DFT results

1. Pb₂ZrSiO₆ (No. 38): DFT-PBEsol (remark: doubtful: it includes the strain energy of another functional's geometry) formation energy from the elements -2.3 eV atom⁻¹
2. Sn₂SSe (No. 31): DFT (LDA) (remark: doubtful: it includes the strain energy of another functional's geometry) formation energy from the elements -0.5 eV atom⁻¹
3. tin titanium tantalum oxide (Sn₂TiTaO₆) (No. 25): r²SCAN+rVV10 formation energy from the elements -2.4 eV atom⁻¹
4. W2IrPt (Pmm2): MACE-MPA-0 (machine-learned potential) formation energy from the elements -0.3 eV atom⁻¹
5. wolframite InTaO₄: LAK (remark: doubtful: it includes the strain energy of another functional's geometry) formation energy from the elements -2.8 eV atom⁻¹
6. cubic perovskite PbZrO₃, optimized from Pm-3m input geometry: LAK (remark: doubtful: it includes the strain energy of another functional's geometry) formation energy from the elements -2.8 eV atom⁻¹
7. Ge₄S₂SeTe (No. 6): rev-vdW-DF2 formation energy from the elements -0.2 eV atom⁻¹
8. ScYAl2O6 (R3): DFT-PBEsol formation energy from the elements -3.4 eV atom⁻¹
9. SbInSe₂Te (No. 160): PBE+D3(BJ) formation energy from the elements -0.3 eV atom⁻¹
10. magnesium zinc fluoride (MgZnF₄) (No. 65): DFT (LDA) formation energy from the elements -3.1 eV atom⁻¹
11. InAlPSb (No. 25): PBE+D2 (remark: doubtful: it includes the strain energy of another functional's geometry) formation energy from the elements -0.1 eV atom⁻¹
12. NiCo2Te4 (Fd-3m): MS2 (remark: doubtful: it includes the strain energy of another functional's geometry) formation energy from the elements -0.3 eV atom⁻¹
13. GeSi2O6 (C2): RPBE formation energy from the elements -2.1 eV atom⁻¹
14. BeO (Fm-3m): DFT-PBE formation energy from the elements -2.3 eV atom⁻¹; vs experimental value: BeO (bromellite, P63mc): formation enthalpy = -145.7 kcal/mol
15. CSn2N4 (Pm): DFT-PBEsol formation energy from the elements 0.6 eV atom⁻¹
16. vanadium aluminum gallium oxide (V₂AlGaO₆) (No. 146): DFT-PBEsol formation energy from the elements -2.4 eV atom⁻¹
17. PbSnSSe (No. 160): vdW-DF-cx formation energy from the elements -0.7 eV atom⁻¹
18. Ga3InSb4 (R3m): PET-OMat-S (machine-learned potential) formation energy from the elements -0.1 eV atom⁻¹
19. LiCS₂ (No. 14): SevenNet-0 (machine-learned potential) formation energy from the elements -0.4 eV atom⁻¹
20. lanthanum bismuth indium oxide (LaBiIn₂O₆) (No. 164): DFT-PBEsol formation energy from the elements -2.0 eV atom⁻¹
21. CdSnPCl (P3m1): DFT (r2SCAN) (remark: doubtful: it includes the strain energy of another functional's geometry) formation energy from the elements -0.1 eV atom⁻¹
22. NiPtGeSi (No. 6): DFT (r2SCAN) (remark: doubtful: it includes the strain energy of another functional's geometry) formation energy from the elements -0.5 eV atom⁻¹
23. niobium phosphide (NbP) (No. 194), wurtzite starting geometry: DFT-PBEsol formation energy from the elements -0.6 eV atom⁻¹
24. niobium titanium oxide (NbTi₃O₈) (No. 21): DFT-PBEsol (remark: doubtful: it includes the strain energy of another functional's geometry) formation energy from the elements -3.1 eV atom⁻¹